First-principles data

Σ65 (810)[001] symmetric tilt grain boundary in fcc Cu | RPBE (remark: the same calculation in r2SCAN missed its lab check; a lower structure may exist; sensitive to the k-points; may depend on the cell's size) | GB energy 0.647 J m-2
Σ73 (981)[-111] symmetric tilt grain boundary in bcc W | r²SCAN (remark: this method missed its lab check) | GB energy 1.942 J m-2 | BFV (boundary free volume per unit area) 0.16 Å
asymmetric 40.5° grain boundary (5 -14 3)/(-5 -13 6) (Σ23) in fcc Rh | RPBE (remark: not checked against measurements) | GB energy 1.52 J m-2
Σ15 (5-12)[11-2] symmetric tilt grain boundary in bcc Mo | RPBE (remark: the same calculation in r2SCAN missed its lab check) | GB energy 1.930 J m-2
Σ11(332)[1-10] symmetric tilt GB in fcc Al | GGA-PBEsol (remark: the same calculation in r2SCAN missed its lab check) | GB energy 0.469 J m-2